Computed values

## structurally rearranged NH₂- and NH-functionalized amorphous Si₃N₄ with bromine in place of 3.4 NH₂ groups per square nanometer, 1.16 nm² slab cell
r2SCAN+rVV10 results
remark: a rebuilt layer, which a real surface needn't reach; one patch of a glass that a learned potential made
mean Bader charge before the modification (surface Si bonded to 1 Br of the added atoms): 3.20 e
mean Bader charge after the modification (surface Si bonded to 1 Br of the added atoms): 3.10 e
mean length of the intact back bonds to N before the modification (surface Si bonded to 1 Br of the added atoms): 1.744 Å
mean length of the intact back bonds to N after the modification (surface Si bonded to 1 Br of the added atoms): 1.728 Å

## hydroxylated wurtzite ZnO(0001) carrying 5.6 μ-OH per nm², after 1.8 HF per nm² were adsorbed, 1.08 nm² slab cell
r2SCAN+rVV10 results
remark: a rebuilt layer, which a real surface needn't reach; the polar slab has an unscreened field
mean Bader charge before the modification (surface O bonded to 1 H of the added atoms): -1.25 e
mean Bader charge after the modification (surface O bonded to 1 H of the added atoms): -1.26 e
mean length of the intact back bonds to Zn before the modification (surface O bonded to 1 H of the added atoms): 2.147 Å
mean length of the intact back bonds to Zn after the modification (surface O bonded to 1 H of the added atoms): 2.048 Å

## initially bare Pt(111), after adsorbing 15.0 Br per nm², 0.80 nm² cell
r2SCAN+rVV10 results
remark: a rebuilt layer, which a real surface needn't reach; r2SCAN+rVV10's magnetism here may be an artefact
mean Bader charge before the modification (lifted surface Pt bonded to 6 Br of the added atoms): -0.06 e
mean Bader charge after the modification (lifted surface Pt bonded to 6 Br of the added atoms): 0.59 e

## initially bare Al(100), after adsorbing 18.9 O per nm², 1.27 nm² cell
r2SCAN+rVV10 results
remark: a rebuilt layer, which a real surface needn't reach
mean Bader charge before the modification (surface Al bonded to 2 O of the added atoms): 0.00 e
mean length of the intact back bonds to Al before the modification (surface Al bonded to 2 O of the added atoms): 2.832 Å
mean length of the intact back bonds to Al after the modification (surface Al bonded to 2 O of the added atoms): 2.967 Å